Computed values

1. B₄N₃As [Pmm2], +0.5% biaxial strain in the (100) plane: GFN1-xTB (tight binding) strain energy 0.850 meV/atom, avg. in-plane stress (+ = tension) 3.533 GPa